Calculated properties

We ran transition-state theory on r2SCAN+rVV10 on the reaction C11H19O2* + H2O → Hthd + OH* at a full inhibitor layer of 2,2,6,6-tetramethyl-3,5-heptanedione (enol) (bound by Hthd → C11H19O2* + ½ H2; 1.3 per nm²) on bare W(110) (1.48 nm² cell, gas at 10 Pa) (remark: this method missed its lab check on layers' densities and losses) and found that its Ea,des of the gaseous product at 250 °C (Arrhenius) is 2.93 eV, its log10 of the pre-exponential factor for product desorption in s⁻¹ at 250 °C is 21.4 and its lg(k_des/s⁻¹) for gaseous product desorption, T = 250 °C is -6.8.

When an N atom (bonded to 2 H and C, and to Si of the surface) of intact adsorbed aniline on dehydrated a-SiO2 surface carrying free OH groups (1.4 per nm²) alongside strained, exposed Si atoms (coverage 0.69 per nm²) is calculated with r2SCAN ΔSCF on r2SCAN+rVV10 geometries (remark: its lab check passed, but had no case like this; one small patch, and a learned potential made the glass; the surface is metastable, as it has a lower form), the BE(N 1s) relative to E_vac of the surface prior to adsorption (single-line experimental calibration) is 407.62 eV.

We ran RPBE//r2SCAN+rVV10 on H-covered Al(110) at a coverage of 17.8 H atoms/nm², starting from the clean surface (0.90 nm² cell) (remark: a rebuilt layer, which a real surface needn't reach; r2SCAN+rVV10 missed its lab check on level shifts) and found that its electronic work function is 3.93 eV and its work function change relative to the unmodified surface is -0.10 eV.

When an O atom (of a hydroxyl; neighbours Ga at 1.81 Å (which has 4 O), Zn at 1.98 Å (4 O); H at 0.966 Å; 0.97 Å from the defect) at interstitial H (charge +1; as a hydroxyl; nearest metals Ga at 2.4 Å, Zn at 2.6 Å, Ga at 3.2 Å, In at 3.2 Å and Ga at 3.4 Å) in low-density a-InGaZnO4 model with ρ = 4.75 g·cm⁻³ is calculated with r2SCAN (remark: such values missed their lab check; a learned potential made the glass; includes a lasting rearrangement of the glass; the sign means little, as η is near 1), the ¹⁷O quadrupole coupling C_Q (eQV_zz/h) is 7.47 MHz and the quadrupolar asymmetry parameter ηQ is 0.94.

We ran RPBE//r2SCAN+rVV10 on the etch step *PtF + *F → PtF2(g) (the Pt is an adatom, and takes F from the terrace) on Pt(111) whose terrace holds 3.7 F atoms per nm² (1.07 nm² cell) (remark: not checked against measurements; a higher saddle may lie on the way; its electronic state is in doubt; the product is barely a minimum) and found that its reverse barrier height referenced to the adsorbed products is 0.13 eV.

We ran RPA@PBEsol//r2SCAN+rVV10 on AlMe3 adsorbed on hydroxylated wurtzite ZnO(10-10), with 3.0 terminal OH, 3.0 bridging OH and 3.0 H2O per nm² (coverage 0.75 per nm², intact) (remark: not checked against measurements; counts from the monomer, though the vapour can be largely dimers; a bond of the surface opens) and found that its energy of adsorption, negative when adsorption is favorable is -1.30 eV.

When a Zn interstitial defect (Zn_i) in alpha-alumina (charge +2, no free-carrier scattering, averaged over directions) is calculated with r2SCAN + T-matrix and Boltzmann transport (remark: this method missed its lab check on dopants that give free carriers; the defect's scattering is probably a little low), the defect concentration at which κ_latt(300 K) is 10% below its defect-free value is 2.6e+19 per cm³ and the defect concentration at which κ_latt(300 K) is 50% below its defect-free value is 4.2e+20 per cm³.

When an O atom (bonded to 2 In and 2 Zn at 2.02 to 2.24 Å) in amorphous In-Ga-Zn-O (In:Ga:Zn = 4:2:3) (defect-free, quenched sample 4) is calculated with LAK on r2SCAN geometries (remark: such values missed their lab check; a learned potential made the glass; the sign means little, as η is near 1), the ¹⁷O quadrupole coupling C_Q (eQV_zz/h) is -2.49 MHz.